Q: What does r²SCAN+rVV10 give for rhombohedral V2PTe2 (R-3m)?
A: The N(EF) is 0.40 per eV per atom.

Q: What does DFT (r2SCAN) give for orthorhombic V2Ni3Pt (Pmm2)?
A: The N(EF) is 0.74 per eV per atom.

Q: What does DFT (r2SCAN) give for tetragonal Cu5ZnAl2 (P4/mmm)?
A: The N(EF) is 0.23 per eV per atom.

Q: What does DFT (r2SCAN) give for Ca3Mg3In2Ga (P-62m)?
A: The N(EF) is 0.61 per eV per atom.

Q: What does DFT (r2SCAN) give for Ti6CoIr5 (Cmmm)?
A: The N(EF) is 0.77 per eV per atom.

Q: What does DFT (r2SCAN) give for tetragonal Sr2Pt4ZnAs3 (P-4m2)?
A: The N(EF) is 0.43 per eV per atom.

Task: estimate the DFT (r2SCAN) result for Y2ScRhAl3Ge2 (Amm2).
Answer: N(EF) 0.28 per eV per atom

Q: What does r²SCAN+rVV10 give for tetragonal Sr4YS5 (I4/m)?
A: The N(EF) is 0.24 per eV per atom.

Task: estimate the DFT (r2SCAN) result for Sc3RuGaAl2Ge2 (Amm2).
Answer: N(EF) 0.23 per eV per atom

Q: What does DFT (r2SCAN) give for monoclinic Ba2Ca2Au3 (C2/m)?
A: The N(EF) is 0.58 per eV per atom.

Task: estimate the DFT (r2SCAN) result for orthorhombic Y2AuGa (Amm2).
Answer: N(EF) 0.58 per eV per atom

Q: What does DFT (r2SCAN) give for Ag2MgAlS4 (I-4)?
A: The N(EF) is 0.54 per eV per atom.

Task: estimate the DFT (r2SCAN) result for monoclinic NiCuZn (C2/c).
Answer: N(EF) 0.39 per eV per atom

Task: estimate the DFT (r2SCAN) result for Nb2Ga3Ge (C2/m).
Answer: N(EF) 0.41 per eV per atom

Q: What does DFT (r2SCAN) give for tetragonal MnNi12Ga3 (P4/mmm)?
A: The N(EF) is 0.54 per eV per atom.

Q: What does DFT (r2SCAN) give for ZrTaGaC (P-6m2)?
A: The N(EF) is 0.34 per eV per atom.

Task: estimate the DFT (r2SCAN) result for tetragonal TaPdAl (I4mm).
Answer: N(EF) 0.35 per eV per atom

Q: What does DFT (r2SCAN) give for orthorhombic V2Pt (Fmmm)?
A: The N(EF) is 1.03 per eV per atom.

Q: What does DFT (r2SCAN) give for tetragonal Mn2FeCo2IrAl2 (P-4m2)?
A: The N(EF) is 0.46 per eV per atom.

Task: estimate the DFT (r2SCAN) result for Nb2V4Si3C3 (C2/c).
Answer: N(EF) 0.57 per eV per atom

Task: estimate the DFT (r2SCAN) result for monoclinic Sc2RhSi2 (C2/m).
Answer: N(EF) 0.50 per eV per atom

Q: What does DFT (r2SCAN) give for hexagonal CaPdSb (P-6m2)?
A: The N(EF) is 0.34 per eV per atom.

Q: What does r²SCAN+rVV10 give for monoclinic La6GeSi2Br3 (C2/m)?
A: The N(EF) is 0.45 per eV per atom.

Q: What does DFT (r2SCAN) give for orthorhombic PdPtGe2 (Pmn21)?
A: The N(EF) is 0.26 per eV per atom.

Task: estimate the DFT (r2SCAN) result for tetragonal Y5RuRh4 (P4/mmm).
Answer: N(EF) 0.36 per eV per atom

Task: estimate the DFT (r2SCAN) result for orthorhombic MoRh5Pt6 (Immm).
Answer: N(EF) 1.18 per eV per atom

Task: estimate the DFT (r2SCAN) result for LaMgZn (P-6m2).
Answer: N(EF) 0.78 per eV per atom

Q: What does DFT (r2SCAN) give for rhombohedral Ba2Pd6InSb (R-3m)?
A: The N(EF) is 0.22 per eV per atom.

Q: What does DFT (r2SCAN) give for rhombohedral TiV2C2 (R-3m)?
A: The N(EF) is 0.29 per eV per atom.

Q: What does DFT (r2SCAN) give for tetragonal Ti5FeIr4 (P4/mmm)?
A: The N(EF) is 0.77 per eV per atom.

Task: estimate the DFT (r2SCAN) result for tetragonal La2Ni3OsSi4 (P-4m2).
Answer: N(EF) 0.37 per eV per atom

Q: What does DFT (r2SCAN) give for VWCrRh9 (R3m)?
A: The N(EF) is 0.71 per eV per atom.